Calculated properties

Calculations on tetrakis(dimethylamido)hafnium adsorbed on a full inhibitor layer of p-toluidine (bound by toluidine + OH* → C7H8N* + H2O; 4.2 per nm²), less one molecule per cell, on amorphous HfO2 with 6.7 OH per nm² (1.19 nm² cell, gas at 10 Pa) with transition-state theory on rev-vdW-DF2//r²SCAN+rVV10 (remark: not checked against measurements; one patch of a glass that a learned potential made; with estimated vibrations) yield a log10 of the equilibrium fractional coverage by the intact molecule at 250 °C, ignoring reactions of -9.1.

With transition-state theory on HSE06-D3(BJ)//r²SCAN+rVV10, we obtain for MoOCl4 adsorbed on amorphous SiO2 with 4.1 F per nm² (1.45 nm² cell, gas at 10 Pa) (remark: not checked against measurements; one patch of a glass that a learned potential made; the slab has a lower form) a log10 of the equilibrium fractional coverage by the intact molecule at 250 °C, ignoring reactions of -5.4.

With transition-state theory on rev-vdW-DF2//r²SCAN+rVV10, we obtain for HfCl4 adsorbed on a full inhibitor layer of (dimethylamino)trimethylsilane (bound by SiMe3(NMe2) → SiC3H9* + C2H6N*; 1.2 per nm²) on O-precovered W(110) (θ = 0.5 ML, threefold hollows, 2×1 structure) (lateral cell area 1.70 nm², under 10 Pa of gas) (remark: not checked against measurements; with estimated vibrations) a log10 of the equilibrium fractional coverage by the intact molecule at 250 °C, ignoring reactions of -0.8.

With transition-state theory on rev-vdW-DF2//r²SCAN+rVV10, we obtain for MoCl5 adsorbed on a full inhibitor layer of bis(dimethylamino)dimethylsilane (bound by SiMe2(NMe2)2 → SiC4H12N* + C2H6N*; 1.3 per nm²), less one molecule per cell, on clean C54-TiSi₂(001) surface (lateral cell area 1.57 nm², under 10 Pa of gas) (remark: not checked against measurements; its electronic state is in doubt; the slab has a lower form; with estimated vibrations) a log10 of the equilibrium fractional coverage by the intact molecule at 400 °C, ignoring reactions of 0.0.

Calculations on tetrakis(dimethylamido)hafnium adsorbed on a full inhibitor layer of 3-hexyne (bound by hexyne + H* → C6H11*; 2.8 per nm²), less one molecule per cell, on wurtzite CoO(0001) with 5.7 bridging OH per nm² (a model of cobalt's native oxide) (1.40 nm² cell, gas at 10 Pa) with transition-state theory on rev-vdW-DF2//r²SCAN+rVV10 (remark: not checked against measurements; it binds more strongly between the inhibitors; rates may be too high at low temperature; this method nearly closes the oxide's gap; with estimated vibrations) yield a log10 of the equilibrium fractional coverage by the intact molecule at 250 °C, ignoring reactions of -8.5.

Calculations on WOCl4 adsorbed on a full inhibitor layer of aniline (bound by aniline → C6H6N* + ½ H2; 4.5 per nm²) on clean TiN(100) (lateral cell area 1.78 nm², under 10 Pa of gas) with transition-state theory on rev-vdW-DF2//r²SCAN+rVV10 (remark: not checked against measurements; the adsorbed precursor is ionized, so this holds only at about one per cell; with estimated vibrations) yield a log10 of the equilibrium fractional coverage by the intact molecule at 400 °C, ignoring reactions of -7.9.

Calculations on tetrakis(dimethylamido)hafnium adsorbed on a full inhibitor layer of pyridine (bound by pyridine → C5H4N* + H*; 2.0 per nm²) on amorphous MoO3 with 4.1 OH per nm² (a model of molybdenum's native oxide) (1.46 nm² cell, gas at 10 Pa) with transition-state theory on rev-vdW-DF2//r²SCAN+rVV10 (remark: not checked against measurements; one patch of a glass that a learned potential made; with estimated vibrations) yield a log10 of the equilibrium fractional coverage by the intact molecule at 250 °C, ignoring reactions of -7.2.

Calculations on tetraisopropoxohafnium adsorbed on a full inhibitor layer of acetic acid (bound by AcOH → C2H3O2* + ½ H2; 6.7 per nm²) on bare Cu(111) (1.48 nm² cell, gas at 10 Pa) with transition-state theory on optB88-vdW//r²SCAN+rVV10 (remark: not checked against measurements; with estimated vibrations) yield a log10 of the equilibrium fractional coverage by the intact molecule at 250 °C, ignoring reactions of -6.6.

Calculations on bis(ethylcyclopentadienyl)ruthenium adsorbed on a full inhibitor layer of p-toluidine (bound by toluidine → C7H8N* + ½ H2; 1.9 per nm²) on clean Ru(0001) (lateral cell area 1.57 nm², under 10 Pa of gas) with transition-state theory on r²SCAN+rVV10 (remark: not checked against measurements; with estimated vibrations) yield a log10 of the equilibrium fractional coverage by the intact molecule at 250 °C, ignoring reactions of -6.7.

With transition-state theory on rev-vdW-DF2//r²SCAN+rVV10, we obtain for MoO2Cl2 adsorbed on a full inhibitor layer of aniline (bound by aniline → aniline*; 1.3 per nm²), less one molecule per cell, on clean Ir(111) (lateral cell area 1.59 nm², under 10 Pa of gas) (remark: not checked against measurements; a better pose may have been missed; with estimated vibrations) a log10 of the equilibrium fractional coverage by the intact molecule at 400 °C, ignoring reactions of 0.0.

Calculations on MoO2Cl2 adsorbed on a full inhibitor layer of benzenethiol (bound by PhSH → C6H5S* + ½ H2; 2.0 per nm²), less one molecule per cell, on clean Mo(110) (lateral cell area 1.54 nm², under 10 Pa of gas) with transition-state theory on r²SCAN+rVV10 (remark: not checked against measurements; with estimated vibrations) yield a log10 of the equilibrium fractional coverage by the intact molecule at 400 °C, ignoring reactions of 0.0.

With transition-state theory on HSE06-D3(BJ)//r²SCAN+rVV10, we obtain for MoCl5 adsorbed on a full inhibitor layer of aniline (bound by aniline + OH* → C6H6N* + H2O; 3.3 per nm²) on hydroxylated hexagonal La₂O₃(0001) (10.0 OH/nm²) (lateral cell area 1.20 nm², under 10 Pa of gas) (remark: not checked against measurements; the adsorbed precursor is ionized, so this holds only at about one per cell; the slab has a lower form; the surface has many forms, and lower ones may exist; with estimated vibrations) a log10 of the equilibrium fractional coverage by the intact molecule at 400 °C, ignoring reactions of -4.1.

Calculations on (cyclopentadienyl)tris(dimethylamido)hafnium adsorbed on clean NiAl(110) (lateral cell area 0.92 nm², under 10 Pa of gas) with transition-state theory on optB88-vdW//r²SCAN+rVV10 (remark: not checked against measurements; crowded by its periodic images) yield a log10 of the equilibrium fractional coverage by the intact molecule at 250 °C, ignoring reactions of -6.8.

Calculations on H2 adsorbed on amorphous Si3N4 with 4.3 NH2 and 4.3 NH per nm², carrying the product of Ru(PhEt)(Et-chd) → Ru(PhEt)* + Et-chd (1.16 nm² cell, gas at 10 Pa) with transition-state theory on rev-vdW-DF2//r²SCAN+rVV10 (remark: not checked against measurements; includes a rearrangement of the surface; one patch of a glass that a learned potential made; the precursor's own reaction is doubtful; the reference surface relaxed to a lower form; the slab has a lower form) yield a log10 of the equilibrium fractional coverage by the intact molecule at 250 °C, ignoring reactions of -8.7.

Calculations on H2 adsorbed on AlN(0001), with NH2 on three in four of the top Al atoms and NH3 on the rest, carrying the product of N-H* + Ru(acac)3 → N-Ru(acac)2* + Hacac (1.00 nm² cell, gas at 10 Pa) with transition-state theory on r²SCAN+rVV10 (remark: not checked against measurements; the polar slab has an unscreened field; the precursor's own reaction is doubtful) yield a log10 of the equilibrium fractional coverage by the intact molecule at 250 °C, ignoring reactions of -8.1.

With transition-state theory on HSE06-D3(BJ)//r²SCAN+rVV10, we obtain for bis(ethylcyclopentadienyl)ruthenium adsorbed on a full inhibitor layer of butanethiol (bound by BuSH + NH2* → C4H9S* + NH3; 3.4 per nm²) on NH₂/H-terminated Si(100)-(2×1) (one of each per dimer, all NH₂ on the same side of the dimer row) (lateral cell area 1.18 nm², under 10 Pa of gas) (remark: not checked against measurements; with estimated vibrations) a log10 of the equilibrium fractional coverage by the intact molecule at 250 °C, ignoring reactions of -8.5.

With transition-state theory on optB88-vdW//r²SCAN+rVV10, we obtain for tetrakis(dimethylamido)hafnium adsorbed on a full inhibitor layer of acetic acid (bound by AcOH → C2H3O2* + ½ H2; 7.2 per nm²) on clean Pt(111) (lateral cell area 1.67 nm², under 10 Pa of gas) (remark: not checked against measurements; with estimated vibrations) a log10 of the equilibrium fractional coverage by the intact molecule at 250 °C, ignoring reactions of -9.1.

With transition-state theory on optB88-vdW//r²SCAN+rVV10, we obtain for GeCl4 adsorbed on Cl-terminated Si₀.₅Ge₀.₅(100)-(2×1) (one Cl per dimer atom) (lateral cell area 1.22 nm², under 10 Pa of gas) (remark: not checked against measurements; one random arrangement of the alloy) a log10 of the equilibrium fractional coverage by the intact molecule at 250 °C, ignoring reactions of -8.7.

With transition-state theory on rev-vdW-DF2//r²SCAN+rVV10, we obtain for MoO2Cl2 adsorbed on a full inhibitor layer of 3-hexyne (bound by hexyne + H* → C6H11*; 2.7 per nm²) on amorphous WO₃ slab with a surface OH density of 4.1 per nm², modeling the native oxide on tungsten (lateral cell area 1.46 nm², under 10 Pa of gas) (remark: not checked against measurements; one patch of a glass that a learned potential made; with estimated vibrations) a log10 of the equilibrium fractional coverage by the intact molecule at 400 °C, ignoring reactions of -10.0.